Computed values

Crystal, Space group, Method, Result
Y2Zr2O7, #12, HSE06, calculated smallest valence-to-conduction band separation at the same k-point 6.03 eV; calculated electronic band gap Eg with SOC included 5.98 eV
Ti3V2O9, #15, HSE06, calculated smallest valence-to-conduction band separation at the same k-point 2.32 eV
Zn2P4O12·8H2O, #2, HSE06, calculated smallest valence-to-conduction band separation at the same k-point 7.11 eV; calculated electronic band gap Eg with SOC included 6.97 eV
C24H20Br2N2O4, #2, HSE06, calculated smallest valence-to-conduction band separation at the same k-point 5.08 eV; calculated electronic band gap Eg with SOC included 4.97 eV